Simulation summary

When gaseous CoCl2(OH2) (name: aquadichlorocobalt) is calculated with r2SCAN-D4//ωB97X-D3(BJ) (remark: not checked against measurements), the first vertical ionization energy is 9.09 eV, the adiabatic ionisation energy is 8.76 eV, the EA_vert is 1.68 eV and the EA_ad (anion is a loosely bound fragment complex) is 2.24 eV.
When gaseous GeCl4(NHMe2) (name: tetrachloro(dimethylamine)germanium) is calculated with r2SCAN-D4//ωB97X-D3(BJ) (remark: not checked against measurements), the first vertical ionization energy is 9.84 eV, the adiabatic ionization energy (cation is a weakly bound complex of fragments) is 7.90 eV, the EA_vert is 0.72 eV, the EA (adiabatic) is 2.07 eV and the vertical electron detachment energy of the anion is 3.03 eV.
When gaseous Ni(CO)(PF3) (name: carbonyl(trifluorophosphine)nickel) is calculated with r2SCAN-D4//ωB97X-D3(BJ) (remark: not checked against measurements; the double hybrid and the other functionals disagree), the first vertical ionization energy is 8.45 eV, the adiabatic ionisation energy is 8.07 eV, the EA_vert is 0.71 eV, the EA (adiabatic) is 0.94 eV and the vertical electron detachment energy of the anion is 1.24 eV.
We ran B2GP-PLYP-D3(BJ)//ωB97X-D3(BJ) on gaseous CrO2(OH)2 (name: dihydroxodioxochromium) (remark: not checked against measurements; the double hybrid and the other functionals disagree; spin-contaminated) and found that its first vertical ionization energy is 13.61 eV, its adiabatic ionisation energy is 12.99 eV, its EA (adiabatic) is 1.32 eV and its vertical electron detachment energy of the anion is 1.83 eV.
We ran PBE0-D3(BJ)//ωB97X-D3(BJ) on gaseous SiF3(OtBu) (name: (tert-butoxy)trifluorosilane) (remark: not checked against measurements) and found that its first vertical ionization energy is 10.96 eV, its adiabatic ionisation energy is 9.99 eV, its EA_ad (anion is a loosely bound fragment complex) is 0.25 eV and its E(neutral) − E(anion) at the optimised anion geometry (weakly bound fragments) is 3.33 eV.
When gaseous TaCl2(OMe) (name: dichloro(methoxo)tantalum) is calculated with B2GP-PLYP-D3(BJ)//ωB97X-D3(BJ) (remark: not checked against measurements), the first vertical ionization energy is 6.89 eV, the adiabatic ionisation energy is 6.78 eV, the EA_vert is 0.57 eV, the EA (adiabatic) is 0.80 eV and the vertical electron detachment energy of the anion is 1.14 eV.
When gaseous Ag(CO) (name: carbonylsilver) is calculated with PBE0-D3(BJ)//ωB97X-D3(BJ) (remark: not checked against measurements), the first vertical ionization energy is 7.16 eV, the adiabatic ionisation energy is 6.60 eV, the EA_vert is 1.04 eV, the EA_ad (anion is a loosely bound fragment complex) is 1.11 eV and the E(neutral) − E(anion) at the optimised anion geometry (weakly bound fragments) is 1.19 eV.
When gaseous Ge(NMe2) (name: (dimethylamido)germanium) is calculated with PBE0-D3(BJ)//ωB97X-D3(BJ) (remark: not checked against measurements), the first vertical ionization energy is 6.55 eV, the adiabatic ionisation energy is 6.50 eV and the EA_vert is 0.18 eV.
We ran r2SCAN-D4//ωB97X-D3(BJ) on gaseous SiI(NMe2) (name: (dimethylamido)iodosilicon) (remark: not checked against measurements) and found that its first vertical ionization energy is 8.32 eV, its adiabatic ionisation energy is 7.98 eV, its EA_vert is 0.27 eV, its EA (adiabatic) is 0.82 eV and its vertical electron detachment energy of the anion is 1.59 eV.
We ran r2SCAN-D4//ωB97X-D3(BJ) on gaseous Ta(SiMe3)Cl4 (name: tetrachloro(trimethylsilyl)tantalum) (remark: not checked against measurements) and found that its first vertical ionization energy is 8.61 eV, its adiabatic ionisation potential (AIP) for forming the rearranged cation is 7.19 eV, its EA_vert is 1.63 eV, its EA (adiabatic) is 2.06 eV and its vertical electron detachment energy of the anion is 2.40 eV.
We ran PBE0-D3(BJ)//ωB97X-D3(BJ) on gaseous IrHCl (name: chlorohydridoiridium) (remark: not checked against measurements) and found that its first vertical ionization energy is 9.08 eV, its adiabatic ionisation energy is 8.97 eV, its EA (adiabatic) is 2.60 eV and its vertical electron detachment energy of the anion is 2.91 eV.
When gaseous GeCl2(NMe3) (name: dichloro(trimethylamine)germanium) is calculated with r2SCAN-D4//ωB97X-D3(BJ) (remark: not checked against measurements), the first vertical ionization energy is 8.60 eV, the adiabatic ionisation energy is 8.05 eV, the EA_ad (anion is a loosely bound fragment complex) is 0.56 eV and the E(neutral) − E(anion) at the optimised anion geometry (weakly bound fragments) is 1.87 eV.